formula; symmetry; case; observed; theory; remark; result
PtNiRh₂Ge₂; P4̄m2; -; -; PET-OMat-S (machine-learned potential); -; B0 171 GPa
Y3Zr2N4; P-3m1; neutral N vacancy (site 1 of 2), 36-atom cell; -; r2SCAN+SOC; -; average DOS within approximately ±0.4 eV of the Fermi level 0.421 states/eV per atom
Hf2Zr2TaS10; P-3m1; neutral H interstitial, 45-atom cell; -; optB86b-vdW; -; average DOS within approximately ±0.4 eV of the Fermi level 0.301 states/eV per atom
stannite copper zinc tin sulphide; -; Ru substituting for Cu (Ru_Cu), on 1 of 8 sublattice sites; -; DFT (r2SCAN); -; "net spin magnetisation per cell 3 μB; highest spin moment of any atom 1.832 μB"
Re₂SSeTe₂; P1̄; -; -; rVV10; -; lowest ω_opt(Γ) (< 0 if imaginary) 97.21 cm^-1
Ru₂USi₂; I4/mmm; (100) surface plane, 8.2 Å slab; -; DFT (PBEsol); not the ground state; total magnetic moment per atom 0.37 μB per atom
Sc₄Y₅Mg; P4/mmm; -; -; hybrid DFT (HSE06); -; average DOS within approximately ±0.2 eV of the Fermi level 1.335 states/eV per atom
Sn₅Rh₄; Fmmm; neutral Rh vacancy (V_Rh) (site 3 of 3), 36 atoms per supercell; -; DFT (r2SCAN); -; "average outward breathing displacement of the defect's nearest neighbours -0.027 Å; maximum host-atom displacement 0.105 Å"
TiTaWRu; P4mm; (110) surface, 17.7 Å film; -; DFT-LDA; -; computed bandgap energy 0.00 eV
CuMg₂TeO₆; P1; neutral O vacancy (V_O) (site 6 of 6), 30 atoms per supercell; -; PBEsol0; -; "computed energy separation between the highest filled and lowest empty states 2.813 eV; net spin magnetisation per cell 3 μB; highest spin moment of any atom 0.777 μB"
SnHf₃Se₈; P2/m; sheet, 2L; -; HSE06+D3; -; energy of cleavage 0.24 J/m²
TaRh; P4/nmm; (001) surface, 17.9 Å film; -; PBEsol+SOC; -; work function Φ 3.67 eV
Zn₂AgSc; Fm3̄m; (110) surface plane, 9.0 Å slab; -; r2SCAN+SOC; -; average DOS within approximately ±0.2 eV of the Fermi level 0.372 states/eV per atom
CdI2-type silicon(IV) sulfide; -; C substituting for S (C_S), on 1 of 48 sublattice sites; -; DFT-LDA; doubtful: it includes the strain energy of another functional's geometry; energy of substitution 4.72 eV
CuNiTi₄; P4/mmm; Zn substituting for Ni (Zn_Ni), on 1 of 4 sublattice sites; -; DFT (r2SCAN); -; energy of substitution 0.50 eV
VMo; Pm-3m; (110) surface, 12.9 Å film; -; hybrid DFT (HSE06); doubtful: it includes the strain energy of another functional's geometry; E_surf 3.08 J/m²
AlGa₂Mn₃; Cmmm; neutral Mn vacancy (V_Mn) (next to 4 Al, 4 Ga and 4 Mn), 36 atoms per supercell; -; DFT (r2SCAN); -; "average outward breathing displacement of the defect's nearest neighbours -0.016 Å; maximum host-atom displacement 0.063 Å"
Ni₄AuZr; F4̄3m; -; -; DFT (PBEsol); doubtful: the average over energy may be far from the value at the Fermi level itself, and can even change the other way; average DOS within approximately ±0.4 eV of the Fermi level 0.751 states/eV per atom
Bi₂Ir; C2/m; (001) surface plane, 11.4 Å slab; -; HISS; -; average DOS within approximately ±0.2 eV of the Fermi level 0.368 states/eV per atom
bismuth trioxide; Pbcn; -; Bi2O3 (α, monoclinic, P21/c): band gap 2.8 eV; r2SCAN+D4; -; computed bandgap energy 2.38 eV
Ti3AlB4; Pmmm; Cd substituting for Al, 1 in 4; -; DFT (PBEsol); -; energy of substitution 0.80 eV
InY₂La; I4̄m2; -; -; MACE-MPA-0 (machine-learned potential); -; cell volume per atom 30.1 Å³ per atom
NiCo₃Fe₃; Fmm2; -; -; DFT (PBEsol); -; "average DOS within approximately ±0.4 eV of the Fermi level 1.101 states/eV per atom; spin polarization around the Fermi energy -26.27 %; highest spin moment of any atom 2.494 μB"
ordered Hf₀.₅Zr₀.₅N; Pmmn; Nb substituting for Hf (Nb_Hf), on 1 of 8 sublattice sites; -; hybrid DFT (HSE06); doubtful: it includes the strain energy of another functional's geometry; energy of substitution 1.25 eV